Simulation summary

Task: estimate the r2SCAN+rVV10 result for the reaction Zn(C2H5)2(g) → ZnC2H5* + C2H5* (dissociative adsorption; ZnC2H5 goes to the Sb atom and C2H5 to the Ga atom) at two bonded surface atoms (bare Ga and bare Sb) on clean GaSb (110) facet (1.58 nm² surface cell).
Answer: Zn-Sb bond length of the newly formed bond in the product 2.52 Å and C-Ga bond length of the newly formed bond in the product 2.00 Å